monoclinic Au2CdSiSe3Te (Cm); HSE (remark: without LO-TO splitting); highest zone-center phonon frequency: 404 cm⁻¹
orthorhombic La2Cu4Zn2GaSn (C222); GGA-PBEsol (remark: without LO-TO splitting); highest zone-center phonon frequency: 225 cm⁻¹
Co2NiRu5 (I4/mmm); PET-OMat-S (machine-learned potential) (remark: without LO-TO splitting); highest zone-center phonon frequency: 228 cm⁻¹
hexagonal Sc3Si (P6_3/mmc); HSE (remark: without LO-TO splitting); highest zone-center phonon frequency: 302 cm⁻¹